{"compound": "a-InGaZnO4 model prepared by cooling at 3 K/ps", "system": "O atom (bonded to 3 Ga; 2.54 Å from the defect) at an O vacancy holding two H (charge +2; as one H on metal and a hydroxyl; the missing O was bonded to 3 Ga; nearest metals Ga at 1.6 Å, Ga at 2.1 Å, Ga at 2.7 Å, Ga at 2.9 Å and In at 3.4 Å)", "method": "r2SCAN", "remark": "such values missed their lab check; a learned potential made the glass; includes a lasting rearrangement of the glass", "quadrupole coupling C_Q of ¹⁷O [MHz]": 5.15, "field-gradient asymmetry η": 0.58}
{"compound": "gaseous SiH(NHtBu)⁻", "system": "doublet, anion of: (tert-butylamido)hydridosilicon", "method": "ωB97X-D3(BJ)", "remark": "more diffuse functions might bind the anion more; the ion is at best metastable", "Si-H distance (center to ligand) [Å]": 1.547, "Si-N distance [Å]": 1.821, "H-Si-N angle [degrees]": 92}
{"compound": "self-trapped holes (a peroxide at charge +2) in amorphous In-Ga-Zn oxide (In:Ga:Zn = 10:1:1)", "system": "on atoms within a few Å of an O site at the top of the valence band, originally bonded to Zn at 1.91 Å, In at 2.09 Å, In at 2.11 Å, Fermi level at the conduction band minimum, against the perfect film", "method": "HSE06", "remark": "a learned potential made the glass; not checked against measurements, and a related check on crystals missed; a single hole may be bound too weakly; one site in one model; a lower form of another sort isn't counted", "formation energy (charge +1) [eV]": 1.52}
{"compound": "quartz (O2Si)", "space_group": "P3221, trigonal", "system": "silicon-site zinc, net spin 1 μB at charge +1 and 0 μB at charge 0, in a metastable form at charge +1", "method": "DD-r2SCAN", "remark": "it has rearranged away from the named sites; the same atoms are lower as another defect; one vibration describes it poorly; such values missed their lab check", "Huang Rhys factor (charge +1, from the geometry of charge 0)": 68, "effective phonon energy (charge +1, along the +1/0 configuration coordinate) [meV]": 19, "Huang Rhys factor (charge 0, from the geometry of charge +1)": 110, "effective phonon energy (charge 0, along the +1/0 configuration coordinate) [meV]": 16, "emission width at 0 K (electron capture at charge +1) [eV]": 0.56, "emission width at 0 K (hole capture at charge 0) [eV]": 0.51}
{"compound": "gas-phase ion-pair formation e⁻ + Sn(vinyl)3 → Sn(vinyl)2⁺ + C2H3⁻ + e⁻", "method": "r2SCAN-D4//ωB97X-D3(BJ)", "remark": "not checked against measurements", "thermochemical threshold energy at 0 K [eV]": 8.92}
{"compound": "hydroxylated (-111) face of monoclinic-phase HfO2 bearing 2.3 terminal and 2.3 bridging OH groups per square nanometer", "system": "Hf atom (in HfI3; bonded to 3 I, and to 3 O of the surface) of the adsorbed product of the step O-H* + HfI4 → O-HfI3* + HI, coverage 0.76 per nm²", "method": "r2SCAN ΔSCF on r2SCAN+rVV10 geometries", "remark": "its lab check passed, but had no case like this; its calibration, in a metal, may not carry over; the product may have lower forms; less sure for a transition metal in a compound", "core-level Hf 4f7/2 binding energy (from the vacuum level of the adsorbate-free surface, calibrated to one measured line) [eV]": 21.66}
{"compound": "zinc-blende InAs", "space_group": "F-43m", "system": "Fe on In's site, neutral, 5 unpaired electrons", "method": "r2SCAN + T-matrix and Boltzmann transport", "remark": "this method missed its lab check; leaves out scattering by the defect's spin or reorientation; the host's gap nearly or wholly closes in this functional", "lattice thermal conductivity at 300 K (1e17 defects/cm³) [W/(m K)]": 24.2, "lattice thermal conductivity at 300 K (1e18 defects/cm³) [W/(m K)]": 24.1, "lattice thermal conductivity at 300 K (1e19 defects/cm³) [W/(m K)]": 23.3, "lattice thermal conductivity at 300 K (1e20 defects/cm³) [W/(m K)]": 18.8, "lattice thermal conductivity at 300 K (1e21 defects/cm³) [W/(m K)]": 9.59}
{"compound": "hexagonal GaN", "system": "gallium-site calcium, charge -1, no free-carrier scattering, 1e20 defects/cm³, averaged over directions", "method": "PBEsol (partly with r2SCAN force constants) + T-matrix and Boltzmann transport", "remark": "the same calculation in r2SCAN missed its lab check on dopants that give free carriers", "lattice thermal conductivity at 300 K (with only the defect's mass change) [W/(m K)]": 180}
{"compound": "TaN", "space_group": "P-6m2", "system": "free-standing 0.57 nm diameter [10-10] nanowire, 12 atoms per repeat, as Ta6N6", "experimental value": "undoped TaN (ε, hexagonal, P-62m): band gap = 0 eV (a metal, no gap)", "method": "r2SCAN", "remark": "magnetic here, unlike the bulk, perhaps spuriously; not relaxed again in its lowest spin state; another spin state competes", "computed band gap [eV]": 0.18}
{"compound": "In-Zn-O in the amorphous phase (In:Zn at. ratio 1:3)", "system": "In atom (bonded to 5 O; 2.09 Å from the defect) at an O vacancy holding one H (charge +1; as H on metal; the missing O was bonded to 1 In and 3 Zn; nearest metals Zn at 1.7 Å, In at 2.1 Å, Zn at 2.2 Å, Zn at 2.5 Å and Zn at 3.1 Å)", "method": "HSE06 on r2SCAN geometries", "remark": "such values missed their lab check, which had only other elements; a learned potential made the glass", "quadrupole coupling C_Q of ¹¹⁵In [MHz]": 118}
{"compound": "reaction PhEt* + O* → cyclo[C(CH2CH2)CHCHCHCHCH]* + OH* on Ru(10-15)", "system": "PhEt: ethylbenzene", "method": "harmonic transition-state theory on r2SCAN+rVV10//rev-vdW-DF2", "remark": "the same calculation in rev-vdW-DF2 missed its lab check on barriers", "log10 of the forward rate constant in s⁻¹ (200 °C, per site at unit coverages)": -3.7, "log10 of the forward rate constant in s⁻¹ (300 °C, per site at unit coverages)": -1.0, "log10 of the forward rate constant in s⁻¹ (400 °C, per site at unit coverages)": 1.0, "log10 of the backward rate constant in s⁻¹ (300 °C, per site at unit coverages)": -0.3}
{"compound": "free pair of neutral iron and osmium atoms", "system": "lowest electronic state found, head-on collision, by centre-of-mass energy", "method": "scalar-relativistic Hartree-Fock", "remark": "not checked against measurements; lacks spin-orbit coupling, which matters here", "distance of closest approach (at 3 eV) [Å]": 1.937, "distance of closest approach (at 10 eV) [Å]": 1.655, "distance of closest approach (at 30 eV) [Å]": 1.335, "distance of closest approach (at 100 eV) [Å]": 1.067}
{"compound": "α-Al2O3", "space_group": "R-3c", "system": "C on O's site next to N on O's site, charge +1, spin 1, about C1 symmetry, nucleus: Al with 5 O at 1.86 to 1.99 Å and 1 C at 2.02 Å, 2.02 Å from the atom with the most spin", "method": "HSE06", "remark": "the ground state is unsure", "net spin on the atom (in its Voronoi cell) [electrons]": 0.077, "net s spin on the atom (in its PAW sphere) [electrons]": 0.015, "net p spin on the atom (in its PAW sphere) [electrons]": 0.028, "net d spin on the atom (in its PAW sphere) [electrons]": 0.016}
{"compound": "amorphous In-Zn oxide (In:Zn = 1:1)", "system": "O atom (bonded to 2 In and 2 Zn; 3.24 Å from the defect) at interstitial H (charge +1; as a hydroxyl; nearest metals Zn at 2.3 Å, Zn at 2.5 Å, In at 2.7 Å, Zn at 2.7 Å and In at 2.9 Å)", "method": "r2SCAN", "remark": "such values missed their lab check; a learned potential made the glass; includes a lasting rearrangement of the glass; the sign means little, as η is near 1", "quadrupole coupling C_Q of ¹⁷O [MHz]": 1.37, "field-gradient asymmetry η": 1}
{"compound": "amorphous phase of In-Ga-Zn-O with 1:4:1 cation stoichiometry", "system": "13 O atoms (those within 4 Å of the defect) at interstitial H (charge -1; as H on metal; nearest metals Ga at 1.6 Å, Ga at 2.9 Å, Ga at 3.1 Å, In at 3.2 Å and In at 3.2 Å)", "method": "r2SCAN", "remark": "not checked against measurements; a learned potential made the glass; usually not the lowest form at this charge; includes a lasting rearrangement of the glass; without the cell's charged background, about 0.2 eV higher per unit of positive charge", "mean initial-state O 1s binding-energy shift (relative to the same atoms without the defect) [eV]": -0.14}
{"compound": "clean Mo(110)", "system": "reaction MoOCl4 → MoOCl4* (between the inhibitors) at a full inhibitor layer of butanal (bound by butanal → C4H7O* + ½ H2; 5.9 per nm²), less one molecule per cell,, 1.54 nm² cell, gas at 10 Pa", "method": "transition-state theory on r2SCAN+rVV10", "remark": "not checked against measurements; from a constrained structure, not a true saddle; other bonds change too; the adsorbed precursor is ionized, so this holds only at about one per cell; the product can fall back, so it assumes a further step that takes 1 s; the top may be a constrained point on the way into the layer; with estimated vibrations", "log10 of the net rate per site in s⁻¹, ignoring competing reactions (250 °C)": 4.2, "log10 of the net rate per site in s⁻¹, ignoring competing reactions (400 °C)": 4.1, "log10 of the net rate per site in s⁻¹, ignoring competing reactions (550 °C)": 2.7}